Computed values

Compound & Space group & Theory & Net spin moment (with spin-orbit coupling) [μB per formula unit] \\
\hline
W$_{3}$Bi$_{17}$O$_{34}$ & P1, No. 1 & r2SCAN+U & 0.96 \\
Ni$_{8}$W & I4/mmm, No. 139 & r²SCAN & 1.61 \\